r2SCAN+rVV10 run on ClF3 adsorbed on GaN(0001), with OH on three in four of the top Ga atoms and H2O on the rest, coverage 0.95 per nm², intact (remark: the slab has an unscreened polarization field; the surface is metastable, as it has a lower form; at best metastable, as a reacted form is lower in r2SCAN+rVV10) finished: shortest bond from adsorbate Cl to surface O = 2.04 Å, shortest hydrogen bond (O-H···F, from the surface's H to the acceptor) = 1.49 Å, largest change in Cl-F bond length on adsorption = 0.264 Å